Relaxed structures from a DFT study of the O vacancy at the threading edge (a-type) dislocation in ZnO (P63mc)

They can include metastable forms and reference structures, such as a clean host or a free molecule. Learned potentials proposed many of the starting structures, and made any amorphous part.

The defect in the perfect supercell (O335Zn336), relaxed in r2SCAN:
671
Lattice="17.7938 -19.6126 0 21.0291 19.6126 0 0 0 10.4225" pbc="T T T"
O 17.794 -17.713 1.905
O 16.204 -14.959 1.905
O 19.384 -14.96 1.905
O 22.629 -14.948 1.968
O 14.571 -12.156 1.968
O 21.016 -12.156 1.968
O 11.331 -12.146 1.966
O 17.794 -12.149 1.974
O 24.256 -12.146 1.967
O 9.71 -9.342 1.967
O 12.949 -9.349 1.966
O 16.179 -9.346 1.968
O 19.408 -9.346 1.968
O 22.638 -9.349 1.967
O 25.876 -9.343 1.967
O 8.09 -6.538 1.968
O 11.327 -6.543 1.967
O 14.56 -6.542 1.968
O 17.793 -6.542 1.968
O 21.027 -6.542 1.968
O 24.259 -6.543 1.968
O 27.497 -6.539 1.968
O 30.734 -6.536 1.968
O 6.47 -3.733 1.968
O 9.707 -3.738 1.968
O 12.941 -3.738 1.968
O 16.176 -3.738 1.968
O 19.411 -3.738 1.968
O 22.645 -3.738 1.968
O 25.88 -3.738 1.968
O 29.117 -3.736 1.968
O 32.354 -3.732 1.968
O 1.612 -0.916 1.968
O 4.85 -0.93 1.968
O 8.086 -0.934 1.968
O 11.322 -0.935 1.968
O 14.557 -0.935 1.968
O 17.793 -0.935 1.968
O 21.029 -0.935 1.968
O 24.264 -0.935 1.968
O 27.5 -0.934 1.968
O 30.737 -0.932 1.968
O 33.973 -0.928 1.967
O 37.211 -0.916 1.968
O 3.229 1.871 1.974
O 6.465 1.867 1.968
O 9.701 1.867 1.968
O 12.938 1.868 1.968
O 16.175 1.868 1.968
O 19.411 1.868 1.968
O 22.648 1.868 1.968
O 25.884 1.868 1.968
O 29.121 1.868 1.968
O 32.358 1.868 1.967
O 35.594 1.872 1.974
O 8.076 4.666 1.966
O 11.316 4.669 1.967
O 14.555 4.67 1.968
O 17.793 4.671 1.968
O 21.03 4.671 1.968
O 24.268 4.67 1.968
O 27.506 4.669 1.967
O 30.746 4.667 1.966
O 33.988 4.665 1.968
O 9.7 7.469 1.967
O 12.938 7.472 1.968
O 16.175 7.473 1.968
O 19.411 7.474 1.967
O 22.648 7.473 1.967
O 25.885 7.472 1.967
O 29.122 7.47 1.967
O 11.32 10.273 1.968
O 14.558 10.277 1.967
O 17.794 10.277 1.967
O 21.03 10.277 1.967
O 24.266 10.277 1.967
O 27.502 10.275 1.967
O 16.177 13.082 1.967
O 19.412 13.082 1.967
O 22.647 13.082 1.967
O 25.882 13.081 1.967
O 17.797 15.889 1.966
O 21.029 15.887 1.966
O 24.262 15.888 1.966
Zn 14.589 -15.867 2.583
Zn 17.794 -15.877 2.619
Zn 20.999 -15.868 2.583
Zn 12.948 -13.079 2.595
Zn 16.182 -13.107 2.583
Zn 19.405 -13.107 2.583
Zn 22.639 -13.08 2.595
Zn 11.328 -10.278 2.593
Zn 14.565 -10.288 2.593
Zn 17.794 -10.283 2.598
Zn 21.022 -10.288 2.593
Zn 24.259 -10.278 2.594
Zn 27.496 -10.275 2.594
Zn 9.707 -7.474 2.594
Zn 12.944 -7.481 2.594
Zn 16.177 -7.478 2.595
Zn 19.41 -7.478 2.595
Zn 22.643 -7.481 2.594
Zn 25.879 -7.475 2.594
Zn 29.116 -7.471 2.594
Zn 4.848 -4.663 2.594
Zn 8.087 -4.669 2.594
Zn 11.324 -4.674 2.594
Zn 14.558 -4.674 2.595
Zn 17.793 -4.673 2.595
Zn 21.028 -4.674 2.595
Zn 24.263 -4.675 2.594
Zn 27.499 -4.671 2.594
Zn 30.736 -4.667 2.595
Zn 3.227 -1.855 2.593
Zn 6.467 -1.865 2.595
Zn 9.704 -1.869 2.595
Zn 12.94 -1.87 2.595
Zn 16.175 -1.87 2.595
Zn 19.411 -1.87 2.595
Zn 22.647 -1.87 2.595
Zn 25.882 -1.87 2.595
Zn 29.119 -1.867 2.595
Zn 32.357 -1.864 2.595
Zn 35.596 -1.854 2.593
Zn 4.846 0.938 2.598
Zn 8.083 0.934 2.595
Zn 11.32 0.934 2.595
Zn 14.556 0.934 2.595
Zn 17.793 0.934 2.595
Zn 21.029 0.934 2.595
Zn 24.266 0.934 2.594
Zn 27.503 0.934 2.595
Zn 30.74 0.936 2.595
Zn 33.977 0.939 2.597
Zn 1.594 0.955 2.583
Zn 37.229 0.955 2.583
Zn 6.455 3.736 2.593
Zn 9.696 3.736 2.594
Zn 12.936 3.737 2.594
Zn 16.174 3.737 2.594
Zn 19.411 3.737 2.594
Zn 22.649 3.737 2.594
Zn 25.887 3.737 2.594
Zn 29.126 3.737 2.594
Zn 32.367 3.737 2.593
Zn 8.082 6.535 2.593
Zn 11.319 6.537 2.594
Zn 14.556 6.539 2.594
Zn 17.793 6.54 2.594
Zn 21.03 6.54 2.594
Zn 24.267 6.539 2.594
Zn 27.503 6.538 2.594
Zn 30.741 6.536 2.593
Zn 12.94 9.341 2.594
Zn 16.176 9.342 2.594
Zn 19.412 9.343 2.594
Zn 22.648 9.342 2.594
Zn 25.883 9.341 2.594
Zn 29.119 9.339 2.594
Zn 14.56 12.145 2.594
Zn 17.795 12.146 2.594
Zn 21.029 12.146 2.594
Zn 24.264 12.145 2.594
Zn 27.498 12.144 2.594
Zn 16.181 14.951 2.594
Zn 19.412 14.951 2.593
Zn 22.646 14.95 2.593
Zn 21.029 17.753 2.595
O 14.582 -15.868 4.568
O 17.794 -15.877 4.575
O 21.005 -15.869 4.569
O 12.946 -13.078 4.574
O 16.18 -13.1 4.569
O 19.407 -13.101 4.568
O 22.641 -13.079 4.574
O 11.326 -10.276 4.573
O 14.563 -10.284 4.573
O 17.793 -10.283 4.576
O 21.024 -10.285 4.573
O 24.26 -10.277 4.573
O 27.497 -10.274 4.573
O 9.706 -7.473 4.573
O 12.943 -7.479 4.573
O 16.177 -7.478 4.574
O 19.41 -7.478 4.574
O 22.644 -7.479 4.573
O 25.88 -7.474 4.573
O 29.117 -7.471 4.573
O 4.849 -4.664 4.573
O 8.086 -4.669 4.574
O 11.323 -4.673 4.574
O 14.558 -4.673 4.574
O 17.793 -4.673 4.574
O 21.028 -4.674 4.574
O 24.263 -4.674 4.574
O 27.5 -4.67 4.574
O 30.737 -4.667 4.574
O 3.229 -1.858 4.573
O 6.467 -1.865 4.574
O 9.704 -1.869 4.574
O 12.94 -1.87 4.574
O 16.175 -1.87 4.574
O 19.411 -1.87 4.574
O 22.647 -1.87 4.574
O 25.883 -1.869 4.574
O 29.119 -1.867 4.574
O 32.356 -1.864 4.574
O 35.594 -1.858 4.573
O 4.845 0.938 4.576
O 8.083 0.934 4.574
O 11.32 0.934 4.574
O 14.557 0.934 4.574
O 17.793 0.934 4.574
O 21.029 0.934 4.574
O 24.266 0.934 4.574
O 27.502 0.934 4.574
O 30.74 0.936 4.574
O 33.977 0.939 4.576
O 1.599 0.95 4.568
O 37.224 0.95 4.568
O 6.459 3.736 4.573
O 9.698 3.736 4.573
O 12.937 3.736 4.573
O 16.174 3.737 4.573
O 19.411 3.737 4.573
O 22.648 3.737 4.573
O 25.886 3.737 4.573
O 29.124 3.737 4.573
O 32.364 3.737 4.573
O 8.083 6.535 4.573
O 11.32 6.538 4.573
O 14.557 6.539 4.573
O 17.793 6.539 4.573
O 21.03 6.539 4.573
O 24.266 6.539 4.573
O 27.502 6.538 4.573
O 30.739 6.536 4.572
O 12.94 9.341 4.573
O 16.176 9.342 4.573
O 19.412 9.342 4.573
O 22.647 9.342 4.573
O 25.883 9.341 4.573
O 29.119 9.339 4.573
O 14.56 12.145 4.573
O 17.794 12.145 4.573
O 21.029 12.145 4.573
O 24.264 12.144 4.573
O 27.498 12.143 4.573
O 16.18 14.949 4.573
O 19.412 14.949 4.572
O 22.646 14.948 4.572
O 21.029 17.752 4.574
Zn 17.794 -17.724 5.247
Zn 16.195 -14.954 5.247
Zn 19.393 -14.954 5.247
Zn 22.631 -14.948 5.197
Zn 14.57 -12.153 5.197
Zn 17.794 -12.154 5.192
Zn 21.017 -12.154 5.197
Zn 11.329 -12.145 5.199
Zn 24.258 -12.145 5.2
Zn 9.709 -9.342 5.2
Zn 12.947 -9.348 5.2
Zn 16.177 -9.346 5.202
Zn 19.41 -9.346 5.202
Zn 22.64 -9.348 5.201
Zn 25.878 -9.342 5.2
Zn 8.089 -6.538 5.2
Zn 11.326 -6.542 5.2
Zn 14.559 -6.542 5.201
Zn 17.793 -6.542 5.201
Zn 21.027 -6.542 5.201
Zn 24.26 -6.543 5.2
Zn 27.498 -6.539 5.2
Zn 30.735 -6.536 5.2
Zn 6.469 -3.734 5.2
Zn 9.706 -3.738 5.201
Zn 12.941 -3.738 5.201
Zn 16.176 -3.738 5.201
Zn 19.411 -3.738 5.201
Zn 22.646 -3.738 5.2
Zn 25.88 -3.738 5.2
Zn 29.117 -3.735 5.2
Zn 32.354 -3.733 5.2
Zn 1.614 -0.918 5.197
Zn 4.849 -0.931 5.202
Zn 8.086 -0.934 5.201
Zn 11.322 -0.935 5.201
Zn 14.557 -0.935 5.201
Zn 17.793 -0.935 5.2
Zn 21.029 -0.935 5.2
Zn 24.265 -0.935 5.2
Zn 27.5 -0.934 5.2
Zn 30.737 -0.932 5.201
Zn 33.974 -0.93 5.202
Zn 37.209 -0.918 5.197
Zn 3.225 1.873 5.192
Zn 6.465 1.869 5.202
Zn 9.702 1.868 5.2
Zn 12.938 1.868 5.2
Zn 16.175 1.868 5.2
Zn 19.411 1.868 5.2
Zn 22.648 1.868 5.2
Zn 25.884 1.868 5.2
Zn 29.121 1.869 5.2
Zn 32.358 1.87 5.202
Zn 35.598 1.874 5.192
Zn 8.078 4.668 5.201
Zn 11.317 4.669 5.2
Zn 14.555 4.67 5.2
Zn 17.793 4.671 5.2
Zn 21.03 4.671 5.2
Zn 24.267 4.67 5.2
Zn 27.505 4.67 5.2
Zn 30.744 4.668 5.2
Zn 33.986 4.665 5.197
Zn 9.701 7.47 5.2
Zn 12.938 7.472 5.2
Zn 16.175 7.473 5.2
Zn 19.411 7.474 5.2
Zn 22.648 7.473 5.2
Zn 25.884 7.472 5.2
Zn 29.121 7.471 5.199
Zn 11.321 10.273 5.2
Zn 14.558 10.276 5.2
Zn 17.794 10.277 5.2
Zn 21.03 10.277 5.2
Zn 24.265 10.276 5.2
Zn 27.501 10.275 5.2
Zn 16.177 13.081 5.2
Zn 19.412 13.081 5.199
Zn 22.647 13.08 5.199
Zn 25.881 13.08 5.2
Zn 17.797 15.887 5.2
Zn 21.029 15.884 5.199
Zn 24.262 15.886 5.2
O 17.794 -17.688 7.226
O 16.226 -14.972 7.226
O 19.363 -14.972 7.226
O 22.625 -14.95 7.178
O 14.575 -12.157 7.178
O 21.012 -12.158 7.178
O 11.333 -12.147 7.178
O 17.794 -12.148 7.173
O 24.255 -12.147 7.179
O 9.71 -9.343 7.179
O 12.949 -9.35 7.18
O 16.177 -9.346 7.181
O 19.41 -9.346 7.181
O 22.638 -9.35 7.18
O 25.876 -9.344 7.179
O 8.09 -6.538 7.179
O 11.327 -6.543 7.18
O 14.559 -6.542 7.18
O 17.793 -6.542 7.18
O 21.027 -6.542 7.18
O 24.259 -6.543 7.18
O 27.497 -6.539 7.179
O 30.734 -6.536 7.179
O 6.47 -3.734 7.179
O 9.707 -3.738 7.18
O 12.941 -3.738 7.18
O 16.176 -3.738 7.18
O 19.411 -3.738 7.18
O 22.645 -3.738 7.18
O 25.88 -3.738 7.179
O 29.117 -3.736 7.179
O 32.354 -3.732 7.179
O 1.613 -0.912 7.178
O 4.849 -0.931 7.181
O 8.086 -0.934 7.18
O 11.322 -0.935 7.18
O 14.557 -0.935 7.18
O 17.793 -0.935 7.179
O 21.029 -0.935 7.179
O 24.264 -0.935 7.179
O 27.5 -0.934 7.18
O 30.737 -0.932 7.18
O 33.974 -0.93 7.18
O 37.211 -0.912 7.178
O 3.231 1.87 7.173
O 6.466 1.869 7.181
O 9.702 1.868 7.18
O 12.938 1.868 7.179
O 16.175 1.868 7.179
O 19.411 1.868 7.179
O 22.648 1.868 7.179
O 25.884 1.868 7.179
O 29.121 1.868 7.179
O 32.357 1.87 7.18
O 35.593 1.871 7.173
O 8.075 4.667 7.18
O 11.316 4.669 7.18
O 14.555 4.67 7.179
O 17.793 4.671 7.179
O 21.03 4.671 7.179
O 24.268 4.67 7.179
O 27.507 4.669 7.179
O 30.747 4.668 7.18
O 33.992 4.663 7.178
O 9.699 7.469 7.179
O 12.937 7.472 7.179
O 16.175 7.474 7.179
O 19.411 7.474 7.179
O 22.648 7.474 7.179
O 25.885 7.473 7.179
O 29.123 7.471 7.179
O 11.32 10.273 7.179
O 14.558 10.277 7.179
O 17.794 10.278 7.179
O 21.03 10.278 7.179
O 24.266 10.277 7.179
O 27.502 10.275 7.179
O 16.178 13.082 7.179
O 19.412 13.082 7.179
O 22.647 13.082 7.178
O 25.881 13.081 7.179
O 17.798 15.89 7.18
O 21.029 15.888 7.178
O 24.261 15.889 7.18
Zn 14.575 -15.881 7.815
Zn 21.013 -15.881 7.815
Zn 12.95 -13.081 7.805
Zn 16.187 -13.088 7.815
Zn 19.4 -13.088 7.815
Zn 22.637 -13.081 7.805
Zn 11.327 -10.278 7.806
Zn 14.564 -10.289 7.809
Zn 17.793 -10.282 7.804
Zn 21.023 -10.289 7.809
Zn 24.259 -10.279 7.806
Zn 27.496 -10.275 7.806
Zn 9.707 -7.474 7.806
Zn 12.944 -7.481 7.807
Zn 16.176 -7.478 7.807
Zn 19.41 -7.478 7.807
Zn 22.643 -7.481 7.807
Zn 25.879 -7.475 7.806
Zn 29.116 -7.471 7.806
Zn 4.848 -4.663 7.807
Zn 8.087 -4.67 7.806
Zn 11.324 -4.674 7.806
Zn 14.558 -4.674 7.806
Zn 17.793 -4.673 7.807
Zn 21.028 -4.674 7.806
Zn 24.263 -4.675 7.806
Zn 27.499 -4.671 7.806
Zn 30.737 -4.668 7.806
Zn 3.226 -1.855 7.809
Zn 6.467 -1.866 7.807
Zn 9.704 -1.869 7.807
Zn 12.94 -1.87 7.806
Zn 16.175 -1.87 7.806
Zn 19.411 -1.869 7.806
Zn 22.647 -1.87 7.806
Zn 25.882 -1.87 7.806
Zn 29.119 -1.867 7.806
Zn 32.356 -1.864 7.807
Zn 35.597 -1.855 7.809
Zn 1.613 0.95 7.815
Zn 4.846 0.937 7.804
Zn 8.083 0.935 7.807
Zn 11.32 0.934 7.806
Zn 14.556 0.934 7.806
Zn 17.793 0.934 7.806
Zn 21.029 0.934 7.806
Zn 24.266 0.934 7.806
Zn 27.503 0.934 7.806
Zn 30.74 0.936 7.807
Zn 33.977 0.938 7.804
Zn 37.21 0.95 7.815
Zn 6.455 3.737 7.809
Zn 9.696 3.736 7.807
Zn 12.936 3.737 7.806
Zn 16.174 3.737 7.806
Zn 19.411 3.737 7.806
Zn 22.649 3.737 7.806
Zn 25.887 3.737 7.806
Zn 29.126 3.737 7.806
Zn 32.368 3.738 7.808
Zn 8.081 6.536 7.806
Zn 11.319 6.538 7.806
Zn 14.556 6.539 7.806
Zn 17.793 6.54 7.806
Zn 21.03 6.54 7.806
Zn 24.267 6.539 7.806
Zn 27.503 6.538 7.806
Zn 30.741 6.537 7.806
Zn 12.94 9.341 7.806
Zn 16.176 9.342 7.806
Zn 19.412 9.343 7.806
Zn 22.647 9.342 7.806
Zn 25.883 9.341 7.806
Zn 29.119 9.339 7.806
Zn 14.56 12.145 7.806
Zn 17.795 12.146 7.806
Zn 21.029 12.146 7.806
Zn 24.264 12.145 7.806
Zn 27.498 12.144 7.806
Zn 16.181 14.951 7.807
Zn 19.413 14.95 7.806
Zn 22.645 14.95 7.806
Zn 21.029 17.756 7.805
Zn 17.794 -15.877 8.048
O 14.637 -15.865 9.794
O 20.951 -15.866 9.794
O 19.382 -13.15 9.794
O 12.957 -13.084 9.782
O 16.205 -13.149 9.794
O 22.631 -13.085 9.782
O 11.33 -10.281 9.784
O 14.572 -10.31 9.788
O 17.793 -10.298 9.785
O 21.015 -10.31 9.788
O 24.257 -10.282 9.785
O 27.495 -10.275 9.785
O 9.707 -7.475 9.785
O 12.946 -7.487 9.786
O 16.177 -7.485 9.786
O 19.409 -7.485 9.786
O 22.64 -7.488 9.786
O 25.879 -7.476 9.785
O 29.117 -7.471 9.785
O 4.843 -4.657 9.786
O 8.085 -4.668 9.785
O 11.323 -4.676 9.786
O 14.558 -4.676 9.786
O 17.793 -4.677 9.786
O 21.028 -4.677 9.785
O 24.262 -4.677 9.785
O 27.5 -4.671 9.785
O 30.739 -4.666 9.785
O 6.461 -1.862 9.786
O 9.701 -1.869 9.786
O 12.938 -1.87 9.785
O 16.175 -1.871 9.785
O 19.411 -1.871 9.785
O 22.647 -1.871 9.785
O 25.883 -1.87 9.785
O 29.122 -1.866 9.785
O 32.362 -1.86 9.786
O 3.212 -1.838 9.788
O 35.612 -1.837 9.788
O 4.832 0.945 9.784
O 8.077 0.937 9.786
O 11.317 0.934 9.785
O 14.555 0.934 9.785
O 17.793 0.933 9.785
O 21.03 0.933 9.785
O 24.267 0.934 9.785
O 27.505 0.935 9.785
O 30.746 0.939 9.786
O 33.99 0.946 9.784
O 1.569 0.996 9.794
O 37.255 0.997 9.794
O 6.433 3.741 9.788
O 9.689 3.737 9.786
O 12.933 3.737 9.785
O 16.173 3.737 9.785
O 19.411 3.737 9.785
O 22.65 3.737 9.785
O 25.89 3.737 9.785
O 29.134 3.738 9.786
O 32.39 3.742 9.788
O 8.078 6.534 9.785
O 11.318 6.538 9.785
O 14.556 6.539 9.785
O 17.793 6.54 9.785
O 21.03 6.54 9.785
O 24.267 6.539 9.784
O 27.505 6.538 9.784
O 30.744 6.536 9.784
O 12.94 9.342 9.785
O 16.176 9.343 9.784
O 19.412 9.343 9.784
O 22.648 9.343 9.784
O 25.883 9.342 9.784
O 29.12 9.339 9.785
O 14.562 12.148 9.785
O 17.796 12.148 9.784
O 21.029 12.148 9.784
O 24.263 12.147 9.784
O 27.497 12.146 9.785
O 16.186 14.957 9.786
O 19.414 14.955 9.784
O 22.644 14.954 9.784
O 21.029 17.764 9.782
Zn 17.794 -17.516 10.341
Zn 16.374 -15.057 10.341
Zn 19.212 -15.059 10.341
Zn 22.59 -14.951 10.412
Zn 11.339 -12.15 10.41
Zn 14.593 -12.188 10.412
Zn 17.794 -12.161 10.42
Zn 20.994 -12.188 10.412
Zn 24.248 -12.151 10.41
Zn 12.957 -9.36 10.41
Zn 16.179 -9.354 10.412
Zn 19.408 -9.354 10.412
Zn 22.63 -9.361 10.41
Zn 9.713 -9.344 10.411
Zn 25.874 -9.345 10.411
Zn 8.09 -6.538 10.411
Zn 11.329 -6.546 10.411
Zn 14.56 -6.546 10.412
Zn 17.793 -6.546 10.412
Zn 21.026 -6.546 10.412
Zn 24.257 -6.547 10.411
Zn 27.496 -6.54 10.411
Zn 30.735 -6.535 10.411
Zn 6.467 -3.731 10.412
Zn 9.706 -3.738 10.412
Zn 12.941 -3.74 10.412
Zn 16.176 -3.74 10.412
Zn 19.41 -3.74 10.412
Zn 22.645 -3.74 10.412
Zn 25.88 -3.739 10.411
Zn 29.118 -3.735 10.412
Zn 32.356 -3.73 10.412
Zn 1.595 -0.881 10.412
Zn 4.843 -0.925 10.412
Zn 8.083 -0.933 10.412
Zn 11.32 -0.935 10.412
Zn 14.557 -0.935 10.412
Zn 17.793 -0.935 10.412
Zn 21.029 -0.935 10.412
Zn 24.265 -0.935 10.412
Zn 27.501 -0.934 10.412
Zn 30.74 -0.931 10.412
Zn 33.98 -0.924 10.412
Zn 37.228 -0.881 10.412
Zn 3.219 1.877 10.42
Zn 6.457 1.871 10.412
Zn 9.698 1.868 10.412
Zn 12.937 1.868 10.412
Zn 16.174 1.868 10.412
Zn 19.411 1.868 10.411
Zn 22.648 1.868 10.411
Zn 25.886 1.868 10.411
Zn 29.124 1.869 10.412
Zn 32.365 1.872 10.412
Zn 35.604 1.877 10.42
Zn 8.062 4.665 10.41
Zn 11.311 4.669 10.411
Zn 14.553 4.67 10.411
Zn 17.792 4.671 10.411
Zn 21.03 4.671 10.411
Zn 24.27 4.67 10.411
Zn 27.511 4.669 10.411
Zn 30.76 4.666 10.41
Zn 34.027 4.663 10.412
Zn 9.696 7.468 10.411
Zn 12.937 7.472 10.411
Zn 16.174 7.474 10.411
Zn 19.412 7.474 10.411
Zn 22.649 7.474 10.411
Zn 25.887 7.473 10.411
Zn 29.126 7.47 10.411
Zn 11.32 10.273 10.411
Zn 14.558 10.278 10.411
Zn 17.794 10.279 10.411
Zn 21.03 10.279 10.411
Zn 24.266 10.278 10.411
Zn 27.502 10.276 10.411
Zn 16.18 13.087 10.411
Zn 19.413 13.086 10.411
Zn 22.647 13.085 10.411
Zn 25.88 13.085 10.41
Zn 17.803 15.902 10.41
Zn 21.029 15.896 10.41
Zn 24.256 15.901 10.41
